With evGW0@r2SCAN, we obtain for Cd1 Hg2 S4 Zn1 [I-4] a computed VBM–CBM gap of 1.40 eV.